First-principles data

| Formula | System | Functional | Remark | Result |
|---|---|---|---|---|
| Ta2Si on SiGe(001) | - | r2SCAN with HSE06 band edges | - | n-type Schottky barrier 0.58 eV; p-type Schottky barrier 0.46 eV |
| ZrO₂/largely disordered Al₃Nb interface, with 7 interfacial O atoms per nm² | - | r2SCAN | a learned potential made the glass; this method failed its lab check | effective work function 3.556 eV |
| AlGaSb (Al content 62.5%)–GaSb heterointerface on a (001) GaSb substrate | - | HSE06 + SOC | - | conduction-band offset (GaSb minus Al₀.₆₂₅Ga₀.₃₇₅Sb) -0.437 eV; valence-band offset (Al₀.₆₂₅Ga₀.₃₇₅Sb minus GaSb) -0.275 eV; calculated energy gap of Al₀.₆₂₅Ga₀.₃₇₅Sb 1.302 eV; calculated energy gap of GaSb 0.589 eV |
| Si₀.₉Sn₀.₁O₂ on top of GaN | - | r2SCAN | a learned potential made the glass | gate insulator density ρ_ins 2.541 g/cm³; high-frequency dielectric constant of the insulator 2.222 |
| hexagonal Si₃N₄(10-10) covered by hexagonal VB₂(10-11) | - | r2SCAN+rVV10 | this method failed a lab check: work of separation | work of separation W_sep 2.96 J/m^2 |
| C_Ge or C_Si at the Si₀.₇₅Ge₀.₂₅/Si(001) interface | sheet concentration of 1.69×10¹⁴ atoms/cm² | HSE06 | the alloy is an ordered stand-in | segregation energy relative to bulk silicon -0.04 eV; energy of segregation to the interface from within Si₀.₇₅Ge₀.₂₅ -0.09 eV; site energy inside Si₀.₇₅Ge₀.₂₅ with respect to that inside Si 0.04 eV; band offset shift (Si₀.₇₅Ge₀.₂₅ − Si) 0.00 eV |
| VS₂/1L MoSe₂ | - | r2SCAN+rVV10 | - | ideal work of separation (unrelaxed) 0.320 J/m^2; equilibrium interlayer distance deq 3.334 Å; contact work function 5.664 eV; change in E_vac after adding the 2D layer -0.363 eV |
| Co(10-10)/1L MoS₂ | - | r2SCAN+rVV10 | - | ideal work of separation (unrelaxed) 1.384 J/m^2; equilibrium interlayer distance deq 1.944 Å; contact work function 4.817 eV; change in E_vac after adding the 2D layer 0.057 eV |
| Re(0001) on Mo-ended Mo3Si(110) (A15 structure) | - | r2SCAN+rVV10 | - | work of separation W_sep 5.03 J/m^2; adhesion work (no more than twice the surface energy of the metal) 5.03 J/m^2; Young–Dupré contact angle 55 °; interlayer distance at the interface 1.87 Å |
| Br as an interstitial at the interface of Si0.5Ge0.5 on Ge(001) | 1.55×10¹⁴ per cm² | HSE06 | the alloy is an ordered stand-in | segregation energy relative to bulk germanium -0.10 eV; energy of segregation to the interface from within Si₀.₅Ge₀.₅ -0.06 eV; site energy inside Si₀.₅Ge₀.₅ with respect to that inside Ge -0.05 eV |
| Tb₀.₇La₀.₃O₁.₅ on top of GaN | - | r2SCAN | a learned potential made the glass | gate insulator density ρ_ins 7.216 g/cm³; high-frequency dielectric constant of the insulator 3.951 |
| Rh₂Ge on top of Ga₂AsSb(001) | - | r2SCAN with HSE06 band edges | this method failed a lab check: a barrier's change between two contacts on one III–V crystal; this method failed a lab check: a barrier's change between two nitrides or other such compounds on Si or Ge | n-type Schottky barrier 0.21 eV; p-type Schottky barrier 0.20 eV |
| Al on top of CdTe(001) | - | r2SCAN | - | interface energy per unit area 0.78 J/m^2 |
| cubic RuTe₂(111)/hexagonal MoS₂(0001) heterojunction | - | r2SCAN+rVV10 with HSE06 band edges | - | valence-band offset (RuTe₂ minus MoS₂) -0.28 eV; conduction-band offset (RuTe₂ minus MoS₂) -1.02 eV |
| amorphous SiO₂/largely crystalline HfO₂ stack with an Ba–Tl oxide layer (50% Ba, 50% Tl) at a total cation areal density of 10.9×10¹⁴ cm⁻² | - | r2SCAN | a learned potential made the glass; this method failed its lab check | ΔVth -1.543 V; thickness increase 4.323 Å; energy difference ΔE per cation relative to the parent oxide crystal -0.864 eV |
| HfO₂/BeCo interface | - | r2SCAN | a learned potential made the glass | work function of the separated electrode 4.205 eV; work of separation W_sep without relaxation 3.325 J/m^2 |